Calculated properties

When an O atom (bonded to 3 Ga; 2.51 Å from the defect) at an O vacancy holding two H (charge +2; as one H on metal and a hydroxyl; the missing O was bonded to 1 In and 2 Ga; nearest metals Ga at 1.8 Å, Ga at 1.9 Å, In at 2.3 Å, Ga at 3.1 Å and Ga at 3.3 Å) in amorphous InGaO_x (In/Ga = 1/5) is calculated with DFT-r2SCAN (remark: not checked against measurements; a learned potential made the glass; without the cell's charged background, about 0.2 eV higher per unit of positive charge; with the core hole its sign may differ), the O 1s XPS binding energy shift (initial-state approximation) referenced to the mean of all O sites in the defect-free film is 0.43 eV and the O 1s binding energy shift in the initial-state approximation, relative to the same atom without the defect is 0.47 eV.
When the gas-phase abstraction pathway from Sn(CH3)4 + O to Sn(CH2)(CH3)3 + OH is calculated with ωB97M-V//ωB97X-D3(BJ) (remark: this method missed its lab check on activation energies), the activation enthalpy ΔH‡ at 298 K for the triplet pathway from isolated reactants is 16.3 kJ mol⁻¹.
When one Zn atom on a free-standing octahedral (1T) PtS2 monolayer missing one S atom from its upper face is calculated with rev-vdW-DF2 on r2SCAN+rVV10 geometries (remark: the same calculation in r2SCAN+rVV10 missed its lab check), the −ΔE_ads at the most stable site, relative to the free atom is 0.89 eV and the transition-state energy for penetration relative to the free atom is 0.87 eV.
When bismuth at the cerium position in ceria (CeO₂) is calculated with DFT-r2SCAN, the shortest Bi–O bond length, q = +1 is 2.27 Å and the off-center distance of the Bi dopant, charge state +1 is 0.01 Å.
We ran DFT-HSE06 on a Si atom (bonded to 1 H at 1.51 Å and 3 Si at 2.32 to 2.35 Å; bonded to the added H; 2.2 Å into the Si from the interface) at In on Si's site with added H (charge 0; 3.2 Å into the Si from the interface) in a stack of (001)Si/SiO2 structure (remark: one small model of the interface) and found that its ground-state IAO charge of Si is -0.04 e.
When an ordered monolayer of the thiol C6H5F9S (R-SH → RS* + H*, R = 1H,1H,2H,2H-perfluorohexyl, H* on a surface anion) on bare (101) surface of anatase TiO2 (2.07 molecules per nm², 2 per cell) is calculated with optB88-vdW on rev-vdW-DF2 geometries (remark: this kind of calculation missed its lab check; such changes were mostly too negative; protons moved, so the layer isn't quite the equation's product), the WF shift vs. uncoated substrate (flat-band vacuum-level step) is -0.74 eV.
When the band of the Si-H stretch of SiH3 bonded to Si (one mode per cell) at the reacting site after the step Si2H6(g) → SiH3* + SiH3* (at two bonded surface atoms (bare Si and bare Ge)) on otherwise H-passivated (110) surface of Si (1.3 nm² cell) is calculated with DFT-PBEsol (remark: not checked against measurements; the product may have lower forms), the integrated IR absorption intensity per cell, polarised along the surface normal is 0.0 km/mol.
We ran r2SCAN molecular dynamics on the recoil ejection of Cu from the surface of initially clean Cu(111) with 6.1 H atoms added per nm² (kick along the outward normal to the Cu atom, which has 9 Cu-Cu and 2 Cu-H bonds to the surface and lies 0.94 Å below the highest atom, 0.66 nm² cell at 0 K, one trajectory after a recoil of 5.279 eV, the departing fragment being the kicked atoms with any ligands that hung on them, less any that have broken away) and found that its maximum backward pull on the departing fragment is 2.24 eV/Å and its rise of the leaving fragment at the point of greatest force pulling it back is 2.55 Å.
When F-43m SiGe containing 3.7×10²⁰ cm⁻³ of S_Ge defects (1.56% of Ge sites) (ordered alloy, periodic array of neutral dopants, at the undoped r2SCAN lattice, site symmetry -43m, no spin-orbit coupling) is calculated with TASK on r2SCAN geometries (remark: not checked against measurements; another form is close in energy, and other methods may prefer it; its carriers are neither clearly free nor bound), the calculated VBM-referenced mean energy of the in-gap impurity band (IB) is 0.93 eV, the calculated low-energy edge of the impurity band in the forbidden gap, measured from the VB top is 0.57 eV, the calculated maximum energy of the in-gap impurity band (IB), referenced to E_v is 1.05 eV, the in-gap impurity band filling is 97 %, the weight of the in-gap impurity states on the S site is 15 % and the contribution of the atoms neighboring S to the in-gap impurity band is 35 %.
We ran HSE06 ΔSCF on r2SCAN+rVV10 geometries on a C atom (in C4H10Ga; bonded to 2 H, C and Ga; C-C 1.53 Å, C-Ga 1.99 Å) of the adsorbed product of the step O-H* + GaEt3 → O-GaEt2* + C2H6 on hydroxylated β-Ga2O3(010) (5.8 terminal OH/nm², 5.8 bridging OH/nm²) (coverage 0.73 per nm²) (remark: its lab check passed, but had no case like this; the product may have lower forms) and found that its E_B(C 1s) (adsorbate-free surface E_vac = 0, calibrated to one experimental line) is 289.08 eV.
We ran DFT-r2SCAN on the recoil ejection of ZnBr from the surface of initially bare amorphous InGaZnO4, then modified (O replaced by 2 Br: 0.9 per nm²) (kick along the outward normal to the group ZnBr as a whole with ligands that it shared with its neighbours, which has 2 Zn-O, 1 Zn-Br and 1 Br-Zn bonds to the surface and whose Zn lies 1.53 Å below the highest atom, 1.16 nm² cell at 0 K) (remark: a learned potential made the glass) and found that its mean length of its Zn-O bonds to the surface before the kick is 1.92 Å, its Zn–Br distance (bond to the surface, before recoil) is 2.60 Å, its Br–Zn distance (bond to the surface, before recoil) is 2.43 Å, its intragroup Zn-Br bond length before the kick is 2.41 Å, its summed Bader atomic charges of the moiety before the momentum kick is 0.68 e and its atoms-in-molecules (AIM) charge on the kicked Zn before the impulse is 1.18 e.
We ran binary-encounter-Bethe (BEB) theory on G0W0 levels//ωB97X-D3(BJ) on gaseous Ga(OiPr)2 (name: diisopropoxogallium) (remark: not checked against measurements) and found that its electron energy E_max at peak ionization cross section is 78 eV.
We ran DFT-HSE06 on Te on O's site in monoclinic HfO2 (P21/c) (charge -1, spin 1/2, on the O site with 3 Hf at a mean 2.08 Å, about C1 symmetry, nucleus: Hf with 7 O at 2.05 to 2.28 Å, 5.45 Å from the atom with the most spin) (remark: hardly checked against measurements for such a metal; the orbital term is left out, and may be large; the isotropic part lacks core polarization) and found that its smallest-magnitude principal value of the ¹⁷⁷Hf hyperfine tensor is 8.22 MHz, its ¹⁷⁷Hf A-tensor eigenvalue of intermediate magnitude is 8.81 MHz and its ¹⁷⁷Hf HFC principal value A_ii (greatest in magnitude) is 9.08 MHz.
We ran DFT-r2SCAN on sodium interstitial at the 90-degree C-core basal-plane Shockley partial in SiC (#186) (4H polytype, Burgers vector 1/3⟨1-100⟩, line along ⟨11-20⟩, glide plane (0001), core structure: glide set, with the single-period reconstruction, one defect per 12.3 Å of line) (remark: not checked against measurements) and found that its +1/0 charge-state transition energy at the dislocation core, referenced to the bulk valence band edge is 1.42 eV and its 0/-1 charge-state transition energy at the dislocation core, referenced to the bulk valence band edge is 1.91 eV.
We ran harmonic transition-state theory on RPBE//rev-vdW-DF2 on the reaction OCHCH2CO* + O* → OCCH2CO* + OH* on the Ir(100) surface and found that its lg(k_f/s⁻¹) at 200 °C, site-normalised, unit coverages is 5.5, its lg(k_f/s⁻¹) at 300 °C, site-normalised, unit coverages is 6.7, its lg(k_f/s⁻¹) at 400 °C, site-normalised, unit coverages is 7.5 and its log10(k_rev/s⁻¹) at 300 °C, per site at unit coverages is 1.5.
When CH3C(CH2)NC(CH2)NC(CH3)CH3 adsorbed on Al/Cu-terminated η2-CuAl(001) (axes b < c < a) is calculated with rev-vdW-DF2 (remark: this method missed its lab check), the energy of formation from CH4(g), NH3(g) and H2(g) is 6.54 eV.